Calculated properties

Formula & Case & Theory & Remark & Log10 of an upper bound on the high-pressure rate constant in s⁻¹ (200 °C) & Log10 of an upper bound on the high-pressure rate constant in s⁻¹ (300 °C) & Log10 of an upper bound on the high-pressure rate constant in s⁻¹ (400 °C) \\
\hline
gas-phase reaction Ag(hfac)(PH3) → Ag(hfac) + PH3 & hfac: hexafluoroacetylacetonato & a collision-limit estimate on ωB97M-V//PBE0-D3(BJ) & not checked against measurements & 4.2 & 6.4 & 7.9 \\
gas-phase reaction GeI → Ge + I & - & a collision-limit estimate on r2SCAN-D4//PBE0-D3(BJ) & not checked against measurements; spin-orbit coupling is treated only roughly & -16.9 & -11.5 & -7.6 \\
the gas-phase reaction Ti(NHMe)4 → Ti(NHMe)3 + NHMe & - & a collision-limit estimate on ωB97M(2)//PBE0-D3(BJ) & not checked against measurements & -19.3 & -12.7 & -8.1 \\
gas-phase reaction TiCp(OH)3 → TiCp(OH)2 + OH & - & a collision-limit estimate on ωB97M-V//PBE0-D3(BJ) & not checked against measurements & -23.1 & -16.0 & -11.0 \\
gas-phase reaction BF2(OH) → BF(OH) + F & - & a collision-limit estimate on ωB97M(2)//PBE0-D3(BJ) & not checked against measurements & -59.9 & -46.4 & -36.9 \\
gas-phase reaction [Mg(NHMe)2]2 → 2 Mg(NHMe)2 & - & a collision-limit estimate on ωB97M(2)//PBE0-D3(BJ) & not checked against measurements & -8.4 & -3.5 & 0.0 \\
the gas-phase reaction YCl3 → YCl2 + Cl & - & a collision-limit estimate on ωB97M-V//PBE0-D3(BJ) & not checked against measurements & -40.5 & -30.4 & -23.4 \\
gas-phase reaction [Hf(SMe)4]2 → 2 Hf(SMe)4 & - & a collision-limit estimate on PBE0-D3(BJ) & not checked against measurements & 0.7 & 4.1 & 6.3 \\
gas-phase reaction Ru(EtCp)Me(CO)2 → Ru(EtCp)Me(CO) + CO & - & a collision-limit estimate on ωB97M-V//PBE0-D3(BJ) & not checked against measurements & -2.5 & 1.1 & 3.7 \\
gas-phase reaction ScCp2(OiPr) → ScCp2 + OiPr & - & a collision-limit estimate on PBE0-D3(BJ) & not checked against measurements & -26.8 & -18.6 & -12.9 \\
gas-phase reaction HfCl3(SMe) → HfCl3 + SMe & - & a collision-limit estimate on PBE0-D3(BJ) & not checked against measurements & -22.1 & -15.1 & -10.1 \\
gas-phase reaction GaF3(NH2Me) → GaF3 + MeNH2 & - & a collision-limit estimate on ωB97M(2)//PBE0-D3(BJ) & not checked against measurements & -0.9 & 2.4 & 4.6 \\
the gas-phase reaction VFCl3 → VCl3 + F & - & a collision-limit estimate on CCSD(T)//PBE0-D3(BJ) & not checked against measurements; the program warned about an electronic state & -33.3 & -24.6 & -18.4 \\
gas-phase reaction CrO2Cl2 → CrO2Cl + Cl & - & a collision-limit estimate on CCSD(T)//PBE0-D3(BJ) & not checked against measurements; the program warned about an electronic state; a large T1 diagnostic & -14.6 & -9.0 & -5.1 \\
gas-phase reaction CuCp(NCMe) → CuCp + MeCN & NCMe: acetonitrile & a collision-limit estimate on ωB97M-V//PBE0-D3(BJ) & not checked against measurements; unsure, as CCSD(T) disagrees & 2.9 & 5.5 & 7.3 \\
gas-phase reaction Hf(iBu)(OMe)3 → Hf(OMe)3 + iBu & - & a collision-limit estimate on ωB97M(2)//PBE0-D3(BJ) & not checked against measurements & -12.3 & -6.3 & -2.0 \\